Calculated properties

Within rMS-RPBEl, the La_Sr defect in Ba2SrCa (space group P4/mmm, tetragonal) (1/8 substitution) (remark: doubtful: it includes the strain energy of another functional's geometry) is found to have a substitutional energy of 0.6 eV.

The Bi_Te defect (site 1 of 3) in Ga8Te3Se4S (space group P1, triclinic) (1/6 substitution) was studied in LDA, where its computed HOMO-LUMO energy gap ΔEHL equals 0.000 eV.

Ba substituting for La in LaPbO2Cl (space group P21/m) (1 in 6) was studied in rMS-RPBEl, where its net spin magnetization integrated over the cell equals 0.999 μ_B and its largest atomic spin magnetic moment equals 0.206 μ_B.

Within PBEsol, the Na_Ti defect in δ′-Ti2N (space group I41/amd, tetragonal) (1/20 substitution) is found to have a N(E) within ~0.4 eV of EF of 0.542 states/eV per atom.

Within PBEsol, the neutral V_Sc defect (site 2 of 2) in YSc3Al2N6 (space group P2/m, monoclinic) (24-atom simulation cell) (remark: doubtful) is found to have a net spin magnetization integrated over the cell of 0.252 μ_B and a largest atomic spin magnetic moment of 0.030 μ_B.

A (100) film of CaNi2Ga2 (about 8 Å thick, with Li for the outermost Ca) was studied in HISS, where its computed energy band gap equals 0.0 eV.

Within r2SCAN, Li substituting for Ag in CaAg2In5 (space group Immm) (1 in 6) is found to have a lattice constant a of 4.346 Å, a lattice parameter b of 8.201 Å, a c-axis length of 10.95 Å, an average distance from the dopant site to its 9 nearest neighbors of 2.995 Å and a per-atom volume change ΔV/V0 of -0.217 %.

A (100)-oriented surface of Rb2NaMnF6 (space group I4/mmm, tetragonal) (5.9 Å thin film) was studied in HSE06, where its IP equals 7.0 eV.